## Na$_4$GaCl$_5$ (C2/m)
hybrid DFT (HSE06) results
calculated density: 2.369 g/cc
mean NN distance: 2.831 angstrom
unit-cell edge length a: 13.52 angstrom
unit-cell edge length b: 4.041 angstrom
unit-cell parameter c: 10.01 angstrom
∠(a, c) of the conventional cell: 119.7 degrees

## SrPdS (I4$_1$md)
DFT (r2SCAN) results
calculated density: 5.799 g/cc
mean NN distance: 2.691 angstrom
unit-cell edge length a: 4.163 angstrom
unit-cell parameter c: 14.95 angstrom
average S-site bond length (3 nearest neighbors): 2.448 angstrom

## Sr$_3$W$_2$N$_6$ (I4/mmm)
DFT (r2SCAN) results
calculated density: 7.226 g/cc
mean NN distance: 2.119 angstrom
unit-cell edge length a: 3.956 angstrom
unit-cell parameter c: 20.99 angstrom
average distance from the Sr site to the atoms in its nearest-neighbour shell: 2.672 angstrom

## Ca$_2$TiBiO$_6$ (R3)
DFT (r2SCAN) results
calculated density: 5.437 g/cc
mean NN distance: 2.067 angstrom
unit-cell edge length a: 5.656 angstrom
unit-cell parameter c: 14.32 angstrom
average Ti-site bond length (6 nearest neighbors): 1.989 angstrom